crystal  space group  method  energy of mixing ΔE_mix (reference states: InSc3O6 and InAl3O6, both in space group R3) [meV atom⁻¹]
Al2InO6Sc  R3  DFT-PBEsol  3.047